Calculated properties

Task: estimate the r²SCAN result for NiPS (P213).
Answer: compression modulus 120 GPa

Q: What does r2SCAN+U give for Tc2CoKO8 (P-3)?
A: The Co 3d projected DOS at the Fermi level (states/eV per Co atom) is 0.32, the Tc 4d projected DOS at the Fermi level (states/eV per Tc atom) is 1.15 and the O 2p projected DOS at the Fermi level (states/eV per O atom) is 0.26.

Q: What does r²SCAN give for Zn3PtMg2 (R-3m)?
A: The volume per atom is 15.9 Å³ per atom.

Q: What does r²SCAN give for BaAu5Sn2 (Immm)?
A: The zz component of the Ba electric-field-gradient tensor in its principal axis system is 7.33 ×10²¹ V/m², the barium electric field gradient (EFG) asymmetry parameter is 0.37, the absolute value of the nuclear quadrupole coupling constant of barium is 41.8 MHz, the frequency of the uppermost Ba NQR line is 21.4 MHz, the zz component of the Sn electric-field-gradient tensor in its principal axis system is 11.5 ×10²¹ V/m² and the tin electric field gradient (EFG) asymmetry parameter is 0.80.

Q: What does r2SCAN+U give for orthorhombic perovskite CrLaO3?
A: The Pugh's ratio B/G is 1.88, the longitudinal acoustic velocity is 6.87 km s⁻¹, the transverse wave speed cT is 3.83 km s⁻¹, the average sound speed v_avg is 4.27 km s⁻¹, the Debye temperature TD is 558 K and the κ_min is 1.6 W m-1 K-1.

Task: estimate the r²SCAN result for Nd2O5C (Cmcm).
Answer: electron band mass 1.00 m_0

Task: estimate the r²SCAN result for GaAg2Y (P63/mmc).
Answer: ε2^inter(0.5 eV) 75, ε2^inter(0.75 eV) 32, ε2^inter(1 eV) 22, ε2^inter(1.25 eV) 15, ε2^inter(1.5 eV) 8.9 and ε2^inter(2 eV) 13

Q: What does r2SCAN+rVV10 give for the 121Sb Mössbauer effect in Pd6Ba3Sb2As (P-3m1)?
A: The isomeric shift of Sb referred to InSb is 0.77 mm/s, the Sb quadrupole coupling constant is 5.28 mm/s, the zz component of the Sb electric-field-gradient tensor in its principal axis system is -12.0 ×10²¹ V/m² and the antimony electric field gradient (EFG) asymmetry parameter is 0.00.